Q: What does r2SCAN+D3(BJ) give for C$_{2}$N$_{4}$O$_{4}$S$_{3}$ [C2/c, No. 15] (1.5 GPa)?
A: The orientationally averaged effective hole mass (harmonic average) is 2.384 m₀.

Task: estimate the HSE06+D3(BJ) result for C$_{5}$H$_{5}$NO$_{3}$S [P2$_{1}$/c, No. 14] (4 GPa) (remark: doubtful).
Answer: orientationally averaged effective hole mass (harmonic average) 3.730 m₀

Task: estimate the GGA-PBEsol result for barium platinate [Cmcm].
Answer: orientationally averaged effective hole mass (harmonic average) 1.512 m₀, shear modulus (VRH average) 63.22 GPa, Hill-averaged Young's modulus 167.1 GPa, ν$_{VRH}$ 0.321 and longitudinal wave speed c$_{L}$ in a polycrystal 5.056 km/s

Task: estimate the SG4 result for Ba3Ti2O7 [Imm2] (-3% biaxial strain in the (010) plane) (remark: doubtful).
Answer: orientationally averaged effective hole mass (harmonic average) 0.749 m₀

Q: What does GGA-PBEsol give for ordered Cd$_{0.2}$Hg$_{0.2}$Zn$_{0.6}$Te [R3m, No. 160]?
A: The orientationally averaged effective hole mass (harmonic average) is 0.109 m₀.

Task: estimate the LAK result for vacancy-ordered double perovskite Rb$_{2}$SeBr$_{6}$ (ε_[111] = -2.4%, uniaxial).
Answer: orientationally averaged effective hole mass (harmonic average) 1.797 m₀

Q: What does TASK give for B$_{5}$AlN$_{4}$P$_{2}$ [R3, No. 146]?
A: The orientationally averaged effective hole mass (harmonic average) is 0.650 m₀.

Q: What does r²SCAN give for Na2ZnBr4 [Cmmm] (+2% biaxial strain in the (001) plane, other dimensions held) (remark: doubtful)?
A: The orientationally averaged effective hole mass (harmonic average) is 1.220 m₀.

Q: What does MS0 give for C$_{13}$H$_{12}$Cl$_{2}$N$_{2}$OZn [P-1, No. 2] (remark: doubtful)?
A: The orientationally averaged effective hole mass (harmonic average) is 7.237 m₀.

Task: estimate the r²SCAN result for Pb$_{4}$MgSeTe$_{4}$ [I4/mmm, No. 139] (remark: doubtful).
Answer: orientationally averaged effective hole mass (harmonic average) 0.169 m₀

Q: What does GGA-PBEsol give for Cd$_{4}$MnSe$_{4}$Te [I-4, No. 82] (remark: doubtful: the gap is so narrow that the bands may be inverted)?
A: The orientationally averaged effective hole mass (harmonic average) is 0.093 m₀.

Q: What does r2SCAN+D3(BJ) give for CHCl$_{3}$ [P6$_{3}$, No. 173] (3 GPa) (remark: doubtful)?
A: The orientationally averaged effective hole mass (harmonic average) is 2.943 m₀.